First-principles data

double perovskite LiLa₂NbO₆ was studied in r²SCAN, where its volume equals 12.9 Å^3/atom.